Simulation summary

Formula & Symmetry & System & Theory & Remark & ΔE_sub [eV] \\
\hline
trigonal Mg6PtIn2 & #157 & Zn-for-Pt substitution, 1 of 6 replaced & HSE06 & - & 2.01 \\
rhombohedral ordered ZnS0.6Te0.4 & #160 & P-for-S substitution (site 3 of 3), 1 of 12 replaced & r²SCAN & - & 1.63 \\
Ni3In & Pm-3m & Sn substituting for In, 1 in 8 & GGA-PBEsol & - & -0.64 \\
rhombohedral Sc4Pd2CuGa & #166 & Ge-for-Ga substitution, 1 of 4 replaced & PET-MAD-S 1.6 (machine-learned potential) & - & -0.25 \\
monoclinic VMo4GeSi2 & #15 & Al-for-Ge substitution, 1 of 4 replaced & MACE-MPA-0 (machine-learned potential) & - & -0.52 \\
foordite (tin niobate) & - & vanadium-for-Nb substitution, 1 of 8 replaced & r²SCAN & - & 1.73 \\
tetragonal Sc5SiS4 & #87 & Ni-for-Si substitution, 1 of 4 replaced & GGA-PBEsol & - & 1.01 \\
tetragonal NbAgGa2 & #123 & Al-for-Ga substitution, 1 of 16 replaced & HSE06 & - & -0.13 \\
rhombohedral Al6Ge5 & #167 & Pd-for-Ge substitution (4-fold site), 1 of 20 replaced & HSE06 & - & 0.20 \\
tetragonal La2Au3AgSi4 & #115 & In-for-Au substitution (5-fold site), 1 of 12 replaced & r²SCAN+SOC & doubtful: it includes the strain energy of another functional's geometry & 1.53 \\
orthorhombic BaInP & #62 & Se-for-P substitution, 1 of 8 replaced & GAM & doubtful: it includes the strain energy of another functional's geometry & -0.80 \\
triclinic SrZrP2O8 & #2 & S-for-O substitution (site 7 of 8), 1 of 32 replaced & GGA-PBEsol & doubtful: the cell isn't fully relaxed & 3.65 \\
orthorhombic MoPtNi2 & #62 & Al-for-Pt substitution, 1 of 8 replaced & vdW-DF2 & doubtful: it includes the strain energy of another functional's geometry & -0.19 \\
SrNiSi3 & I4mm & Al substituting for Si (5-fold site), 1 in 27 & HSE06 & doubtful: it includes the strain energy of another functional's geometry & 0.20 \\
rhombohedral Pb2Cd2S3Se & #166 & Te-for-Se substitution, 1 of 4 replaced & HSE06 & - & 0.65 \\
rhombohedral YInSe3 & #160 & I-for-Se substitution (next to 1 In), 1 of 21 replaced & HSE06+D3(BJ) & doubtful: it includes the strain energy of another functional's geometry & 0.44 \\
SbTeBr & P3m1 & S substituting for Te, 1 in 9 & MACE-MPA-0+D3(BJ) (machine-learned potential) & - & -0.26 \\
monoclinic Mg3RhAg & #15 & Li-for-Mg substitution (next to 2 Ag, 9 Mg and 3 Rh), 1 of 18 replaced & PET-OMat-S (machine-learned potential) & - & 0.20 \\
monoclinic Sn6GeSi5 & #6 & Sb-for-Si substitution (site 3 of 5), 1 of 10 replaced & r²SCAN & - & 0.29 \\
cubic LaYAgZn & #216 & Ni-for-Ag substitution, 1 of 8 replaced & LDA & doubtful: it includes the strain energy of another functional's geometry & 0.22 \\
trigonal InBP2 & #156 & Cd-for-In substitution (site 1 of 2), 1 of 8 replaced & PET-OMat-S (machine-learned potential) & - & -0.05 \\
tetragonal AuGa2Se4 & #111 & Si-for-Ga substitution, 1 of 8 replaced & GGA-PBEsol & - & 0.14 \\
La3BiO6 & R-3 & Br substituting for O (site 2 of 2), 1 in 24 & r²SCAN & - & 2.42 \\
Y3ScAl4 & P4/mmm & Sn substituting for Al (8-fold site), 1 in 16 & GGA-PBEsol & - & -0.37 \\
rhombohedral BaCaPtAl & #160 & Sr-for-Ba substitution, 1 of 7 replaced & MS1 & doubtful: it includes the strain energy of another functional's geometry & -0.11 \\
tetragonal magnesium boron nitride (Mg3BN3) & #123 & Ag-for-Mg substitution (4-fold site), 1 of 24 replaced & r²SCAN & - & 3.66 \\
monoclinic Ti4Mo2Ge5 & #15 & As-for-Ge substitution (next to 2 Ge, 4 Mo and 5 Ti), 1 of 20 replaced & GGA-PBEsol & - & 0.00 \\
PdNi2Si4 & R-3m & Al substituting for Si (9-fold site), 1 in 16 & r²SCAN & - & -0.42 \\
hexagonal CaZn2Ga3 & #191 & Ni-for-Zn substitution, 1 of 12 replaced & GGA-PBEsol & - & -0.81 \\
tetragonal SrMg2In9 & #123 & Au-for-Mg substitution, 1 of 8 replaced & r²SCAN & - & 0.03 \\
Ba2TiSnO6 & Pmm2 & P substituting for O (site 1 of 5), 1 in 24 & r²SCAN & - & 7.56 \\
rhombohedral MgLa2GeO6 & #148 & In-for-Ge substitution, 1 of 4 replaced & HSE06 & doubtful: it includes the strain energy of another functional's geometry & 4.50 \\